DFT results

Cs2BiF6 in Fm-3m by r2SCAN+SOC → D(E) averaged from about 0.2 eV below to about 0.2 eV above E_F 0.547 states/eV per atom